{"compound": "orthorhombic Sc₂MgSb₂Te", "space_group": "Immm", "method": "r2SCAN", "bulk modulus B [GPa]": 60}
{"compound": "triclinic SrCu₇Mn₄Ge₄PSe₁₅", "space_group": "P1", "method": "r2SCAN", "bulk modulus B [GPa]": 56}
{"compound": "monoclinic CoRuSbTe₃", "space_group": "P2₁", "method": "r²SCAN+rVV10", "bulk modulus B [GPa]": 109}
{"compound": "monoclinic Zr₇C₃Se₆", "space_group": "C2/m", "method": "r2SCAN", "bulk modulus B [GPa]": 109}